DFT results

Task: estimate the r2SCAN+rVV10 with HSE06 band edges result for W (110)/AlF₃ (011̄2).
Answer: electron barrier 2.33 eV